First-principles data

| Compound | Case | Theory | Remark | Result |
|---|---|---|---|---|
| BP (F-43m) at 3.12% Te occupancy of the P site (1.3×10²¹ Te atoms per cm³) | host at its undoped r2SCAN lattice constants, with an ordered array of neutral impurities | r²SCAN | the same calculation in HSE06 missed its lab check | optical effective mass change with SOC relative to the value without SOC (undoped host, rigid bands, equal electron count) 0.0 % |
| cubic BN (F-43m) with O/(O+N) = 6.25% (5.3×10²¹ cm⁻³) | host at its undoped r2SCAN lattice constants, with an ordered array of neutral impurities | r²SCAN | the same calculation in HSE06 missed its lab check | optical effective mass change with SOC relative to the value without SOC (undoped host, rigid bands, equal electron count) 0.0 % |
| Zn-site-doped ZnO (P63mc, [P]/([P]+[Zn]) = 2.78%, N_P = 1.2×10²¹ cm⁻³) | periodic array of neutral dopants, at the undoped r2SCAN lattice, site symmetry m | r²SCAN | the same calculation in HSE06 missed its lab check; another form is close in energy, and other methods may prefer it | optical effective mass change with SOC relative to the value without SOC (undoped host, rigid bands, equal electron count) 0.0 % |
| BP (space group F-43m) doped with 6.7×10²⁰ cm⁻³ Si occupying 1.56% of the P sublattice | host at its undoped r2SCAN lattice constants, with an ordered array of neutral impurities | r²SCAN | the same calculation in HSE06 missed its lab check | rigid-band optical mass change on switching on spin-orbit coupling (undoped host at the same hole concentration) 2 % |
| BP (F-43m) at 3.12% C occupancy of the B site (1.3×10²¹ C atoms per cm³) | host at its undoped r2SCAN lattice constants, with an ordered array of neutral impurities | r²SCAN | the same calculation in HSE06 missed its lab check | optical effective mass change with SOC relative to the value without SOC (undoped host, rigid bands, equal electron count) 0.0 % |
| P-4m2 phase of GaAlAs2 with silicon substituted for 3.12% of its arsenic atoms (6.8×10²⁰ dopants per cm³) | atomically ordered alloy, neutral dopants on a regular lattice, r2SCAN cell of the dopant-free crystal | r²SCAN | the same calculation in HSE06 missed its lab check | rigid-band optical mass change on switching on spin-orbit coupling (undoped host at the same hole concentration) 23 % |
| Br-substituted cubic ZnS (F-43m) ([Br] = 4.0×10²⁰ cm⁻³, 1.56% of S sites) | host at its undoped r2SCAN lattice constants, with an ordered array of neutral impurities | r²SCAN | the same calculation in HSE06 missed its lab check | optical effective mass change with SOC relative to the value without SOC (undoped host, rigid bands, equal electron count) 0.0 % |
| SiGe (space group F-43m) doped with 7.3×10²⁰ cm⁻³ Be occupying 3.12% of the Ge sublattice | atomically ordered alloy, neutral dopants on a regular lattice, r2SCAN cell of the dopant-free crystal | r²SCAN | the same calculation in HSE06 missed its lab check | rigid-band optical mass change on switching on spin-orbit coupling (undoped host at the same hole concentration) 5 % |